Compound & System & Functional & Remark & Electron-impact total ionization cross section (TICS) at 70 eV [Å²] & Electron-impact total ionization cross section (TICS) at 100 eV [Å²] & Electron-impact total ionization cross section (TICS) at 200 eV [Å²] & Electron-impact total ionization cross section (TICS) at 500 eV [Å²] & Electron-impact total ionization cross section (TICS) at 1000 eV [Å²] \\
\hline
gaseous CHClI2 & name: chlorodiiodomethane & binary-encounter-Bethe (BEB) theory on G0W0 levels//ωB97X-D3(BJ) & not checked against measurements & 16.5 & 15.2 & 11.3 & 6.24 & 3.70 \\
gaseous Si(SH)2 & name: bis(sulfanyl)silicon & binary-encounter-Bethe (BEB) theory on G0W0 levels//ωB97X-D3(BJ) & not checked against measurements & 12.2 & 11.2 & 8.20 & 4.51 & 2.66 \\
gaseous Cu(OMe) & name: methoxocopper & binary-encounter-Bethe (BEB) theory on G0W0 levels//ωB97X-D3(BJ) & not checked against measurements & 9.15 & 9.38 & 8.37 & 5.61 & 3.63 \\
gaseous GeMe2F & name: fluorodimethylgermanium & binary-encounter-Bethe (BEB) theory on G0W0 levels//ωB97X-D3(BJ) & not checked against measurements & 10.7 & 10.5 & 8.42 & 4.99 & 3.04 \\
gaseous Hf(OMe)4(SMe2) & name: (dimethyl sulfide)tetramethoxohafnium & binary-encounter-Bethe (BEB) theory on G0W0 levels//ωB97X-D3(BJ) & not checked against measurements & 35.1 & 34.5 & 27.7 & 16.5 & 10.0 \\
gaseous CHFCl & name: chlorofluoromethyl radical & binary-encounter-Bethe (BEB) theory on G0W0 levels//ωB97X-D3(BJ) & not checked against measurements & 6.46 & 6.48 & 5.37 & 3.27 & 2.01 \\
gaseous InMe2(acac) & name: (acetylacetonato)dimethylindium & binary-encounter-Bethe (BEB) theory on G0W0 levels//ωB97X-D3(BJ) & not checked against measurements & 26.7 & 26.3 & 21.4 & 12.9 & 7.88 \\
gaseous BCl(NMe2) & name: chloro(dimethylamido)boron & binary-encounter-Bethe (BEB) theory on G0W0 levels//ωB97X-D3(BJ) & not checked against measurements & 13.6 & 13.1 & 10.3 & 5.95 & 3.59 \\